Calculated properties

With CCSD(T)//ωB97X-D3(BJ), we obtain for the CHF₂⁻ + CH₃ channel of dissociative attachment to CH₃CHF₂ in the gas phase (parent molecule: 1,1-difluoroethane) (remark: not checked against measurements) a thermochemical reaction threshold ΔE(0 K) of 3.40 eV.